DFT results

largely disordered RhZr–amorphous HfO2 interface by r2SCAN (remark: a learned potential made the glass; this method failed its lab check) → effective work function of the metal on the dielectric 3.806 eV
crystalline ZrC–amorphous Al2O3 interface, interfacial oxygen 7 nm⁻² by r2SCAN (remark: a learned potential made the glass; this method failed its lab check) → effective work function of the metal on the dielectric 4.147 eV
AlHf–amorphous HfO2 interface by r2SCAN (remark: a learned potential made the glass; this method failed a lab check: effective work function on HfO₂) → effective work function of the metal on the dielectric 3.559 eV
GaIr–amorphous ZrO2 interface by r2SCAN (remark: a learned potential made the glass; this method failed a lab check: effective work function on HfO₂) → effective work function of the metal on the dielectric 4.282 eV
crystalline Cr3Zr on amorphous HfO2 with 7 O/nm² between them by r2SCAN (remark: a learned potential made the glass; this method failed its lab check) → effective work function of the metal on the dielectric 3.834 eV
largely disordered Mg3Nb–amorphous HfO2 interface, interfacial oxygen 4.5 nm⁻² by r2SCAN (remark: a learned potential made the glass; this method failed its lab check) → effective work function of the metal on the dielectric 3.476 eV
largely disordered CuNb on amorphous Al2O3 with 7 O/nm² between them by r2SCAN (remark: a learned potential made the glass; this method failed its lab check) → effective work function of the metal on the dielectric 4.704 eV
crystalline Pd3Ru–amorphous HfO2 interface, interfacial oxygen 2 nm⁻² by r2SCAN (remark: a learned potential made the glass; this method failed its lab check) → effective work function of the metal on the dielectric 5.233 eV